DFT-PBEsol predicts that a neutral Ge vacancy in SnGe2Si5 (space group I-42m) (32-atom cell, from the pure elements) has a formation energy E_f of 3.24 eV.
r2SCAN+D3(BJ) predicts that a neutral vacant Ga site (site 6 of 6) in InGa6P2As5 (space group Cm, No. 8) (42-atom cell, from the pure elements) (remark: doubtful) has a formation energy E_f of 3.77 eV.
DFT (LDA) gives a neutral Sn vacancy (site 1 of 2) in MgPb3Sn2Se6 (space group P3m1) (36-atom cell, from the pure elements) (remark: doubtful: it includes the strain energy of another functional's geometry) a formation energy E_f of 1.55 eV.
DFT (r2SCAN) gives a neutral Ti-on-Nb antisite in TiHf2NbC4 (space group R3m, No. 160) (32-atom cell, from the pure elements) a formation energy E_f of -0.55 eV.